First-principles data

Q: What does r²SCAN+rVV10 give for a rhombohedral LaAlO3(11-20) (distorted by relaxation)/cubic TiN(100) junction (remark: this method missed its lab check)?
A: The static dielectric constant ε⊥ of the film perpendicular to its plane is 25.6.

Q: What does r2SCAN meta-GGA give for the Ru2Si–Si(110) interface, with segregated Bi?
A: The interface energy is 0.02 J/m².